Computed values

Task: estimate the B2GP-PLYP-D3(BJ)//ωB97X-D3(BJ) result for the gas-phase dissociative ionization e⁻ + PH2(NHMe) → PH(NHMe) + H⁺ + 2 e⁻ (remark: not checked against measurements).
Answer: thermochemical threshold energy at 0 K 16.68 eV

Task: estimate the B2GP-PLYP-D3(BJ)//ωB97X-D3(BJ) result for the gas-phase reaction e + CoH2Cl → CoHCl⁺ + H + 2e with rearrangement of the fragment ion (remark: not checked against measurements; a ground state's spin is unsure; a species has a lower, rearranged form).
Answer: thermochemical threshold energy at 0 K 9.18 eV

Task: estimate the ωB97M-V//ωB97X-D3(BJ) result for the gas-phase dissociative ionization e⁻ + MoCl3(OEt) → MoCl2(OEt) + Cl⁺ + 2 e⁻ (remark: not checked against measurements).
Answer: thermochemical threshold energy at 0 K 16.30 eV

Task: estimate the PBE0-D3(BJ)//ωB97X-D3(BJ) result for the P(OH)⁺ + O + 2e⁻ channel in electron ionization of gaseous PO(OH) (remark: not checked against measurements).
Answer: thermochemical threshold energy at 0 K 15.37 eV

Q: What does PBE0-D3(BJ)//ωB97X-D3(BJ) give for the gas-phase dissociative electron attachment e⁻ + AlCl(NHtBu) → Al(NHtBu) + Cl⁻ (remark: not checked against measurements)?
A: The thermochemical threshold energy at 0 K is -0.07 eV.

Task: estimate the r2SCAN-D4//ωB97X-D3(BJ) result for the gas-phase ion-pair formation e⁻ + AsHEt → AsEt⁺ + H⁻ + e⁻ (remark: not checked against measurements).
Answer: thermochemical threshold energy at 0 K 10.74 eV

Q: What does CCSD(T)//ωB97X-D3(BJ) give for the gas-phase reaction e + TeH(NCO) → NCO⁺ + TeH + 2e (remark: not checked against measurements)?
A: The thermochemical threshold energy at 0 K is 14.10 eV.

Q: What does r2SCAN-D4//ωB97X-D3(BJ) give for the gas-phase dissociative electron attachment e⁻ + GaMe(OSiMe3) → Ga(OSiMe3) + CH3⁻ (remark: not checked against measurements)?
A: The thermochemical threshold energy at 0 K is 0.93 eV.

Q: What does B2GP-PLYP-D3(BJ)//ωB97X-D3(BJ) give for the gas-phase ion-pair dissociation e⁻ + ReO3(OH) → ReO2(OH)⁺ + O⁻ + e⁻ (remark: not checked against measurements)?
A: The thermochemical threshold energy at 0 K is 14.09 eV.

Q: What does CCSD(T)//ωB97X-D3(BJ) give for the gas-phase dissociative electron attachment e⁻ + ZnH(NEt2) → ZnH⁻ + NEt2 (remark: not checked against measurements)?
A: The thermochemical threshold energy at 0 K is 2.49 eV.

Q: What does B2GP-PLYP-D3(BJ)//ωB97X-D3(BJ) give for the Zn(NH2)⁺ + Cl + 2e⁻ channel in electron ionization of gaseous ZnCl(NH2) (remark: not checked against measurements)?
A: The thermochemical threshold energy at 0 K is 12.48 eV.

Task: estimate the B2GP-PLYP-D3(BJ)//ωB97X-D3(BJ) result for the gas-phase DEA reaction RhOBr2 + e⁻ → RhOBr⁻ + Br (remark: not checked against measurements).
Answer: thermochemical threshold energy at 0 K -0.25 eV

Task: estimate the CCSD(T)//ωB97X-D3(BJ) result for the SeO2 + Cl⁻ channel of DEA to gaseous SeO2Cl (remark: not checked against measurements).
Answer: thermochemical threshold energy at 0 K -3.07 eV

Q: What does PBE0-D3(BJ)//ωB97X-D3(BJ) give for the gas-phase dissociative ionization e⁻ + Co(NMe2) → Co + NMe2⁺ + 2 e⁻ (remark: not checked against measurements; a ground state's spin is unsure; an electronic state is unsure; the ion is taken intact, though it has a lower isomer)?
A: The thermochemical threshold energy at 0 K is 10.87 eV.

Q: What does B2GP-PLYP-D3(BJ)//ωB97X-D3(BJ) give for the gas-phase dissociative ionization e⁻ + SiH(OEt) → Si(OEt) + H⁺ + 2 e⁻ (remark: not checked against measurements)?
A: The thermochemical threshold energy at 0 K is 16.66 eV.

Q: What does B2GP-PLYP-D3(BJ)//ωB97X-D3(BJ) give for the Nb(SiH3)F3 + F⁺ + 2e⁻ channel in the electron ionization of gas-phase Nb(SiH3)F4 (remark: not checked against measurements)?
A: The thermochemical threshold energy at 0 K is 22.63 eV.